{"formula": "NbAu2Ag", "sg": "P4/mmm", "xc": "PBEsol", "resistivity at 300 K [μΩ cm]": 13.0}